First-principles data

At the HSE06 level, Cr at the C position in 3C-silicon carbide (defect charge +2, spin moment 2 μB, off-center Cr in a vacancy-interstitial-like configuration) (remark: from a small supercell, whose images affect the defect strongly; the force constants are rough) shows a longitudinal spring constant between chromium and its nearest carbon atom among the neighbors of its relaxed and initial positions of 8.1 eV/Å², a k_stretch(Cr–C) for the 2nd–3rd nearest C neighbouring Cr or its starting site of 7.5 eV/Å², a longitudinal force constant between Cr and each of the 3 nearest Si atoms neighboring it or its starting site of 13.4 eV/Å², a Cr–Si stretching force constant for the 4th to 5th nearest Si among the neighbors of Cr and of its initial site of 5.5 eV/Å² and a stretching constant k(Cr–Si) for the 6th nearest Si among atoms neighboring Cr or its starting site of -1.4 eV/Å². At the r2SCAN level, Cr on a lattice site in C (carbon) in No. 227 (q = +1, 1 unpaired spin) (remark: rough, as its electronic state depends on the k-points; sensitive to a small gap between the defect's levels) shows a Cr–C bond-stretching force constant (4 nearest C neighbours) of 27.8 eV/Å².